Computed values

| Compound | Space group | Functional | Elastic constant C33 [GPa] | Elastic constant C44 [GPa] | Poisson's ratio (Hill average) | Longitudinal speed of sound in a polycrystal [km/s] | Transverse speed of sound in a polycrystal [km/s] | Elastic Debye temperature [K] |
|---|---|---|---|---|---|---|---|---|
| Sr2BN2H | R-3m | GGA-PBEsol | 45.15 | 10.73 | 0.344 | 4.257 | 2.074 | 264.1 |